Simulation summary

Task: estimate the r2SCAN result for an atomically thin sheet of InSe (indium monoselenide) (strained +1% along both in-plane axes).
Answer: electron affinity (EA) 3.66 eV

Q: What does PBE give for an atomically thin sheet of BiSb3S3Te3 (strained +6% along both in-plane axes) (remark: doubtful)?
A: The electron affinity (EA) is 4.78 eV.

Q: What does optB88-vdW give for an atomically thin sheet of PbTe (lead telluride)?
A: The electron affinity (EA) is 3.46 eV.

Q: What does rev-vdW-DF2 give for an atomically thin sheet of Ge4SSeTe2 (remark: doubtful)?
A: The electron affinity (EA) is 3.92 eV.

Task: estimate the PBE0@PBE result for an atomically thin sheet of In2SeS.
Answer: electron affinity (EA) 3.17 eV

Q: What does PBEsol+D3(BJ) give for an atomically thin sheet of BiBr3 (bismuth bromide)?
A: The electron affinity (EA) is 4.12 eV.

Q: What does HSE06 give for an atomically thin sheet of BiAsTa2O4S4 (remark: doubtful)?
A: The electron affinity (EA) is 3.73 eV.

Q: What does PBE+D3(BJ) give for an atomically thin sheet of GaS (gallium(II) sulfide)?
A: The electron affinity (EA) is 3.41 eV.

Task: estimate the PBEsol+U result for a sheet of VS2.
Answer: electron affinity (EA) 5.67 eV

Q: What does r2SCAN give for a sheet of W2MoS4Se2 (remark: doubtful)?
A: The electron affinity (EA) is 4.11 eV.

Q: What does LDA give for an atomically thin sheet of WMoTe4?
A: The electron affinity (EA) is 3.84 eV.

Task: estimate the vdW-DF2 result for an atomically thin sheet of MnSb2Se2Te2.
Answer: electron affinity (EA) 5.06 eV